First-principles data

rev-vdW-DF2 run on Rh(111) slab with a single Ta-for-Rh substitution at 2.2 Å depth (remark: this method missed its lab check on pure metals) finished: energy to replace one rhodium atom with tantalum using the elemental solids as reservoirs = -2.64 eV, energy change on moving the impurity to this site from an equivalent site 4.3 Å below the surface = -0.56 eV